[DFT-PBEsol] TiMoN2 (P-3m1): DOS within ~0.2 eV of E_F = 0.257 states/eV per atom
[PET-OMat-S+D3(BJ) (machine-learned potential)] InGaSeTe (R3m): elastic constant C44 = 11.76 GPa, Poisson's ratio from the Hill-averaged bulk and shear moduli = 0.248
[DFT-PBE] MnSiN2 (Pna21): max. atomic spin moment m_s = 4.025 μ_B
[DFT-PBE] YZnAsO (P4/nmm), (100) surface, 7.9 Å film: average nearest-neighbor distance = 2.314 Å, vertical distance between the film's topmost and bottommost nuclei = 6.142 Å, shortest interatomic distance d_min = 2.109 Å
[DFT-PBE] La4ScAlLu2O12 (Cm): density = 6.765 g/cm³, average nearest-neighbor distance = 2.126 Å, a-axis length = 12.46 Å, unit cell dimension b = 7.395 Å, length of lattice vector c = 8.491 Å, β (conventional cell) = 132.8 °
[PW91] DyNiSb (F-43m): magnetic moment = 1.7 μB per atom
[PBE+D3] GeSi2N4 (P21/m), (010) surface, 4.4 Å film (remark: doubtful: it includes the strain energy of another functional's geometry): surface energy σ = 2.8 J m⁻²
[DFT-PBEsol] CaBGeP, slab model of the (100) surface, thickness ≈ 8 Å, indices referred to the ordered cell, Zr substituted for the outermost Ge: average nearest-neighbor distance = 2.179 Å, distance between the outermost atomic planes = 6.952 Å, nearest-neighbor distance between a substituted site and the rest of the film = 2.352 Å